Mo2NiB2 (molybdenum nickel boride) in Immm, orthorhombic by DFT (r2SCAN) => bulk resistivity times mean free path along the axis where the product is largest 18.5 ×10⁻¹⁶ Ω m²
CoRuGaGe in F-43m, cubic by DFT (r2SCAN) => magnetization M 0.00 μ_B/atom
Mn2SnSe4 in Pnma, orthorhombic by r²SCAN+rVV10 shifted to the HSE06 gap => calculated E_onset − Eg 0.33 eV, optical absorption edge at 10 μm⁻¹ (direct transitions only) 2.41 eV, direct absorption coefficient at 589 nm 5.4 per μm, ideal solar cell efficiency for a 0.5 μm thick absorber with direct absorption only 22.6 %
BaMg4Au in Pmma, orthorhombic by DFT (r2SCAN) => absorption cross section per unit volume of a small sphere in water from 400 to 700 nm 21 μm²/μm³, absorption cross section per unit volume of a small sphere in water from 700 to 1350 nm 4.9 μm²/μm³